[HSE06] monoclinic Cu4TiPbS4Se2 in Cm, no. 8 (remark: doubtful: it includes the strain energy of another functional's geometry): ΔHf = -0.53 eV per atom
[PET-OMat-S (machine-learned potential)] orthorhombic intermetallic Mg3Y2Co2 in Cmmm, no. 65: ΔHf = -0.15 eV per atom
[LDA] SrAu2SnSe4 in I222 (remark: doubtful: it includes the strain energy of another functional's geometry): ΔHf = -0.57 eV per atom
[vdW-DF2] orthorhombic Pb2Hg3SeTe4 in Immm, no. 71 (remark: doubtful: it includes the strain energy of another functional's geometry): ΔHf = -0.02 eV per atom
[OFR2] rhombohedral intermetallic MgCo4Ga3 in R-3m, no. 166 (remark: doubtful: it includes the strain energy of another functional's geometry): ΔHf = -0.22 eV per atom
[vdW-DF-cx] monoclinic hafnium titanium sulfide (HfTi2S6) in C2/m, no. 12 (remark: doubtful: it includes the strain energy of another functional's geometry): ΔHf = -1.73 eV per atom
[MACE-MPA-0 (machine-learned potential)] monoclinic intermetallic Ni4Cu3In3 in P2/m, no. 10: ΔHf = 0.03 eV per atom
[BLYP+D3(BJ)] rhombohedral cadmium mercury zinc telluride (CdHg3Zn3Te7) in R3m, no. 160 (remark: doubtful: it includes the strain energy of another functional's geometry): ΔHf = -0.17 eV per atom
[rev-vdW-DF2] monoclinic ordered Zr0.5Ti0.5Se2 in P2/m, no. 10: ΔHf = -1.24 eV per atom
[PBEsol] YPd2P2 in P4/nmm: ΔHf = -0.97 eV per atom
[r²SCAN+D3(BJ)] monoclinic ReMo3SSe7 in Pm, no. 6: ΔHf = -0.64 eV per atom
[PBEsol] Hf8Pt in I4/mmm: ΔHf = -0.14 eV per atom